{"formula": "amorphous TiO2 with 4.1 OH per nm² after the reaction O-H* + MoO2(acac)2 → O-MoO2(acac)* + Hacac", "case": "reaction MoO2(acac)* + H2 → (MoO2(acac)·H2)* (with its H-H bond parted), 1.46 nm² cell", "xc": "optB88-vdW//r2SCAN+rVV10", "remark": "not checked against measurements; a structure isn't fully relaxed; one patch of a glass that a learned potential made; the precursor's own reaction is doubtful", "adsorbed-product state energy with respect to the isolated reactants (with annealing of the surface) [eV]": 0.28}